Simulation summary

formula, system, method, remark, ground-state IAO charge of Zn [e]
a-HfO₂ on a-InGaZn₄O₇, Zn atom (bonded to 3 O at 1.97 to 2.06 Å and 1 Zn at 2.79 Å; 1.8 Å from the defect's centre; 5.6 Å into the amorphous InGaZn4O7 from the interface) at an O vacancy (charge 0; 5.5 Å into the amorphous InGaZn4O7 from the interface) in a stack, HSE, one small model of the interface, 1.28
amorphous Al2O3 on amorphous InGa3Zn2O8, Zn atom (bonded to 5 O at 1.99 to 2.19 Å; 1.2 Å from the defect's centre; 0.9 Å into the amorphous InGa3Zn2O8 from the interface) at a Ga vacancy with added H (charge 0; 1.5 Å into the amorphous InGa3Zn2O8 from the interface) in a stack, HSE, one small model of the interface; includes a wider rearrangement of the stack; atoms move off their sites, 1.54